| crystal | system | functional | remark | density of states at the Fermi level in cation plane 1 [per eV per cation] | density of states at the Fermi level in cation plane 2 [per eV per cation] | density of states at the Fermi level in cation plane 3 [per eV per cation] | density of states at the Fermi level in cation plane 4 [per eV per cation] | density of states at the Fermi level in cation plane 5 [per eV per cation] | density of states at the Fermi level in cation plane 6 [per eV per cation] |
|---|---|---|---|---|---|---|---|---|---|
| slab of Pca2_1 Hf0.5Zr0.5O2(111) in contact on both sides with the (111) surface of short-circuited iridium electrodes | 6 cation planes thick, ordered alloy, fcc Ir strained to fit the film, abrupt single-domain model, polarization counted from cubic fluorite, with 1/2 N added for each outermost cation at its top interface, polarized toward the top interface, planes counted from the interface that the polarization points away from | r2SCAN+rVV10 | not checked against measurements | 0.044 | 0.0026 | 0.00015 | 0.00011 | 0.0020 | 0.034 |